Calculated properties

| Compound | System | Functional | Remark | Result |
|---|---|---|---|---|
| the gas-phase protolysis MoCp(CO)2(NO) + N2H4 → Mo(NH2NH)(CO)2(NO) + CpH | - | ωB97X-D3(BJ) | - | Mo-C distance (reacting bond in the first reactant) 2.34 Å; Mo-C Mayer bond order (reacting bond in the first reactant) 1.78; Hirshfeld charge on the Mo in the first reactant 0.36 e; H-N distance (reacting bond in the second reactant) 1.02 Å; H-N Mayer bond order (reacting bond in the second reactant) 0.99 |
| gaseous MoMe⁺ | quintet, cation of: methylmolybdenum | ωB97X-D3(BJ) | - | Mo-C distance 2.071 Å |
| transition state of the gas-phase ligand exchange MoH2Cp2 + AlCl3 → MoH2CpCl + AlCpCl2 | elementary reaction 1 of 2 in the spin-singlet route | ωB97X-D3(BJ) | - | Mo-C distance (bond that the reaction breaks) 2.23 Å; Mo-C Mayer bond order (bond that the reaction breaks) 2.48; Al-Cl distance (bond that the reaction breaks) 2.17 Å; Al-Cl Mayer bond order (bond that the reaction breaks) 0.86; Mo-Cl distance (bond that the reaction forms) 2.98 Å; Mo-Cl Mayer bond order (bond that the reaction forms) 0.31 |
| gaseous MoMeCl4⁺ | triplet, rearranged, cation of: tetrachloro(methyl)molybdenum | ωB97X-D3(BJ) | - | Mo-C distance 3.359 Å; shortest Mo-Cl distance 2.188 Å |
| gaseous MoMe | name: methylmolybdenum | ωB97X-D3(BJ) | - | Mo-C distance 2.127 Å |
| reactant complex of the gas-phase ligand exchange Mo(CH2CHCH2)Cp(CO)2 + AlH3 → MoH(CH2CHCH2)(CO)2 + AlH2Cp | S = 0 | ωB97X-D3(BJ) | - | Mo-C distance (bond that the reaction breaks) 2.29 Å; Mo-C Mayer bond order (bond that the reaction breaks) 2.00; Al-H distance (bond that the reaction breaks) 1.60 Å; Al-H Mayer bond order (bond that the reaction breaks) 0.94; Mo-H distance (bond that the reaction forms) 4.23 Å; Mo-H Mayer bond order (bond that the reaction forms) 0.00 |
| gaseous Mo(CO)2(PF3) | name: dicarbonyl(trifluorophosphine)molybdenum | ωB97X-D3(BJ) | - | Mo-C distance (center to ligand) 1.906 Å; Mo-P distance 2.194 Å; C-Mo-C angle 87 degrees; C-Mo-P angle 85 degrees |
| gaseous MoMeF5⁻ | doublet, anion of: pentafluoro(methyl)molybdenum | ωB97X-D3(BJ) | - | Mo-C distance 2.141 Å; shortest Mo-F distance (center to ligand) 1.858 Å; longest Mo-F distance (center to ligand) 1.939 Å; smallest C-Mo-F angle 79 degrees; largest C-Mo-F angle 160 degrees; smallest F-Mo-F angle 81 degrees |
| gas-phase protolysis Mo(CH2CHCH2)Cp(CO)2 + CH3OH → Mo(CH2CHCH2)(CH3O)(CO)2 + CpH | - | ωB97X-D3(BJ) | - | Mo-C distance (reacting bond in the first reactant) 2.29 Å; Mo-C Mayer bond order (reacting bond in the first reactant) 1.94; Hirshfeld charge on the Mo in the first reactant 0.38 e; H-O distance (reacting bond in the second reactant) 0.96 Å; H-O Mayer bond order (reacting bond in the second reactant) 0.98 |
| gas-phase protolysis Mo(CH2CHCH2)Cp(CO)2 + HCOOH → Mo(CH2CHCH2)(HCOO)(CO)2 + CpH | - | ωB97X-D3(BJ) | - | Mo-C distance (reacting bond in the first reactant) 2.29 Å; Mo-C Mayer bond order (reacting bond in the first reactant) 1.94; Hirshfeld charge on the Mo in the first reactant 0.38 e; H-O distance (reacting bond in the second reactant) 0.97 Å; H-O Mayer bond order (reacting bond in the second reactant) 0.95 |
| transition state of the gas-phase protolysis MoH2Cp2 + HCOOH → MoH2(HCOO)Cp + CpH | singlet reaction channel | ωB97X-D3(BJ) | - | Mo-C distance (breaking bond) 2.21 Å; Mo-C Mayer bond order (breaking bond) 2.48; H-O distance (breaking bond) 1.98 Å; H-O Mayer bond order (breaking bond) 0.00; Mo-O distance (forming bond) 2.97 Å; Mo-O Mayer bond order (forming bond) 0.16 |
| gaseous Mo(CO)3 | - | PBE0-D3(BJ) | - | Mo-C distance (centre to ligand) 1.895 Å; intrinsic atomic orbital charge on the central Mo 0.23 e; Bader charge on the central Mo 1.05 e |
| gaseous MoMeF4 | name: tetrafluoro(methyl)molybdenum | ωB97X-D3(BJ) | - | Mo-C distance 2.052 Å; shortest Mo-F distance (center to ligand) 1.808 Å; longest Mo-F distance (center to ligand) 1.881 Å; smallest C-Mo-F angle 89 degrees; largest C-Mo-F angle 111 degrees; smallest F-Mo-F angle 90 degrees |
| the gas-phase reaction MoF6 + Si(CH3)(OSiH3)3 → Mo(CH3)F5 + SiF(OSiH3)3 | second reactant: a molecular model of a methyl; surface modeled: a low-k organosilicate | ωB97X-D3(BJ) | - | Mo-C distance (new bond in the first product) 2.11 Å; Mo-C Mayer bond order (new bond in the first product) 1.10; Hirshfeld charge on the Mo in the first product 1.07 e; Si-F distance (new bond in the second product) 1.58 Å; Si-F Mayer bond order (new bond in the second product) 1.22; Hirshfeld charge on the Si at the reaction site in the second product 0.63 e |
| gaseous MoMeCl⁻ | sextet, anion of: chloro(methyl)molybdenum | ωB97X-D3(BJ) | - | Mo-C distance 2.248 Å; Mo-Cl distance 2.491 Å; C-Mo-Cl angle 180 degrees |
| gaseous Mo(tBu)F5⁻ | doublet, anion of: (tert-butyl)pentafluoromolybdenum | ωB97X-D3(BJ) | - | Mo-C distance (center to ligand) 2.176 Å; shortest Mo-F distance (center to ligand) 1.889 Å; longest Mo-F distance (center to ligand) 1.921 Å; smallest C-Mo-F angle 80 degrees; largest C-Mo-F angle 151 degrees; smallest F-Mo-F angle 81 degrees |
| transition state of the gas-phase protolysis Mo(CH2CHCH2)Cp(CO)2 + N2H4 → Mo(NH2NH)Cp(CO)2 + CH3CHCH2 | singlet reaction channel | ωB97X-D3(BJ) | - | Mo-C distance (breaking bond) 2.51 Å; Mo-C Mayer bond order (breaking bond) 0.78; H-N distance (breaking bond) 1.44 Å; H-N Mayer bond order (breaking bond) 0.30; Mo-N distance (forming bond) 2.14 Å; Mo-N Mayer bond order (forming bond) 0.71 |
| the transition state of the gas-phase protolysis Mo(CH2CHCH2)Cp(CO)2 + N2H4 → Mo(CH2CHCH2)(NH2NH)(CO)2 + CpH | singlet path | ωB97X-D3(BJ) | - | Mo-C distance (breaking bond) 2.77 Å; Mo-C Mayer bond order (breaking bond) 0.53; H-N distance (breaking bond) 1.37 Å; H-N Mayer bond order (breaking bond) 0.30; Mo-N distance (forming bond) 2.12 Å; Mo-N Mayer bond order (forming bond) 1.09 |
| gaseous MoMeCl3 | name: trichloro(methyl)molybdenum | ωB97X-D3(BJ) | - | Mo-C distance 2.060 Å; Mo-Cl distance (center to ligand) 2.235 Å; C-Mo-Cl angle 104 degrees; smallest Cl-Mo-Cl angle 114 degrees; largest Cl-Mo-Cl angle 115 degrees |
| gas-phase ligand exchange MoHCp(CO)3 + AlH3 → MoH2(CO)3 + AlH2Cp | - | ωB97X-D3(BJ) | - | Mo-C distance (reacting bond in the first reactant) 2.31 Å; Mo-C Mayer bond order (reacting bond in the first reactant) 1.96; Hirshfeld charge on the Mo in the first reactant 0.30 e; Al-H distance (reacting bond in the second reactant) 1.59 Å; Al-H Mayer bond order (reacting bond in the second reactant) 0.95; Hirshfeld charge on the Al in the second reactant 0.49 e |
| gas-phase protolysis Mo(CH2CHCH2)Cp(CO)2 + HI → MoCpI(CO)2 + CH3CHCH2 | - | ωB97X-D3(BJ) | - | Mo-C distance (reacting bond in the first reactant) 2.20 Å; Mo-C Mayer bond order (reacting bond in the first reactant) 1.98; Hirshfeld charge on the Mo in the first reactant 0.38 e; H-I distance (reacting bond in the second reactant) 1.61 Å; H-I Mayer bond order (reacting bond in the second reactant) 0.99 |
| product complex of the gas-phase protolysis Mo(CH2CHCH2)Cp(CO)2 + CH3OH → Mo(CH2CHCH2)(CH3O)(CO)2 + CpH | S = 0 | ωB97X-D3(BJ) | - | Mo-C distance (bond that the reaction breaks) 2.25 Å; Mo-C Mayer bond order (bond that the reaction breaks) 2.47; H-O distance (bond that the reaction breaks) 2.16 Å; H-O Mayer bond order (bond that the reaction breaks) 0.00; Mo-O distance (bond that the reaction forms) 2.13 Å; Mo-O Mayer bond order (bond that the reaction forms) 0.69 |
| transition state of the gas-phase silylation Mo(CH2CHCH2)Cp(CO)2 + Si2H6 → Mo(SiH3)Cp(CO)2 + SiH3CH2CHCH2 | singlet reaction channel | ωB97X-D3(BJ) | - | Mo-C distance (breaking bond) 2.38 Å; Mo-C Mayer bond order (breaking bond) 0.85; Si-Si distance (breaking bond) 2.75 Å; Si-Si Mayer bond order (breaking bond) 0.27; Mo-Si distance (forming bond) 2.45 Å; Mo-Si Mayer bond order (forming bond) 0.89 |
| gaseous MoEt | name: ethylmolybdenum | ωB97X-D3(BJ) | - | Mo-C distance (center to ligand) 2.127 Å |
| gaseous Mo(CO)2 | name: dicarbonylmolybdenum | ωB97X-D3(BJ) | a ground state's spin is unsure | Mo-C distance (center to ligand) 1.906 Å; C-Mo-C angle 76 degrees |
| gas-phase ligand exchange between MoO2Cl2 and Zn(C2H5)2 to form MoO2(C2H5)Cl and Zn(C2H5)Cl | - | ωB97X-D3(BJ) | - | Mo-C distance (new bond in the first product) 2.09 Å; Mo-C Mayer bond order (new bond in the first product) 1.02; Hirshfeld charge on the Mo in the first product 0.88 e; Zn-Cl distance (new bond in the second product) 2.11 Å; Zn-Cl Mayer bond order (new bond in the second product) 1.02; Hirshfeld charge on the Zn in the second product 0.50 e |
| gaseous MoEtCl4⁻ | triplet, anion of: tetrachloro(ethyl)molybdenum | ωB97X-D3(BJ) | - | Mo-C distance (center to ligand) 2.084 Å; shortest Mo-Cl distance (center to ligand) 2.279 Å; longest Mo-Cl distance (center to ligand) 2.395 Å; smallest C-Mo-Cl angle 87 degrees; largest C-Mo-Cl angle 119 degrees; smallest Cl-Mo-Cl angle 91 degrees |
| gaseous MoMeCl | name: chloro(methyl)molybdenum | ωB97X-D3(BJ) | - | Mo-C distance 2.091 Å; Mo-Cl distance 2.278 Å; C-Mo-Cl angle 121 degrees |
| gaseous MoMe⁻ | quintet, anion of: methylmolybdenum | ωB97X-D3(BJ) | - | Mo-C distance 2.155 Å |
| gaseous Mo(CO)2⁺ | sextet, cation of: dicarbonylmolybdenum | ωB97X-D3(BJ) | - | Mo-C distance (center to ligand) 2.253 Å; C-Mo-C angle 180 degrees |
| gas-phase reaction Mo(MeCp)(CO)2(NO) + C6H5OH → Mo(OC6H5)(CO)2(NO) + MeCpH | second reactant: a molecular model of a phenolic hydroxyl; surface modeled: an oxidised carbon mask, or a resist; MeCpH: 1-methylcyclopentadiene | ωB97X-D3(BJ) | - | Mo-C distance (reacting bond in the first reactant) 2.33 Å; Mo-C Mayer bond order (reacting bond in the first reactant) 1.75; Hirshfeld charge on the Mo in the first reactant 0.35 e; H-O distance (reacting bond in the second reactant) 0.96 Å; H-O Mayer bond order (reacting bond in the second reactant) 0.96 |
| gaseous Mo(C6H6)2⁺ | doublet, cation of: bis(benzene)molybdenum | ωB97X-D3(BJ) | - | Mo-C distance (center to ligand) 2.269 Å; C6H6-Mo-C6H6 angle 180 degrees |